Q: What does OFR2 give for BPTa₂ in P6₃/mmc, #194?
A: The calculated band gap is 0.0 eV.

Task: estimate the r2SCANh result for AlGe₂O₇Sc in C2, #5.
Answer: calculated band gap 5.7 eV